Calculated properties

DFT (LDA) gives Ca$_4$ClIN$_2$ in #187 (-3% uniaxial strain along [11-20]) a strain energy E$_s$ of 7.376 meV/atom and a uniaxial tensile stress (negative in compression) of -4.115 GPa. DFT-PBEsol gives AgAl$_2$NaS$_4$ in #82 (+2% biaxial strain in the (001) plane, other dimensions held) a strain energy E$_s$ of 6.749 meV/atom and a direction-averaged in-plane stress σ$_{ip}$ (positive for tension) of 2.391 GPa. DFT-PBEsol gives alpha-NaFeO2-type SrHfN2 in R-3m (+1% biaxial strain in the (0001) plane) a strain energy E$_s$ of 3.147 meV/atom and a direction-averaged in-plane stress σ$_{ip}$ (positive for tension) of 3.728 GPa. DFT-PBEsol gives Ag$_2$CdGeSe$_2$Te$_2$ in #5 (+1.5% biaxial strain in the (100) plane) a strain energy E$_s$ of 1.564 meV/atom and a direction-averaged in-plane stress σ$_{ip}$ (positive for tension) of 0.583 GPa.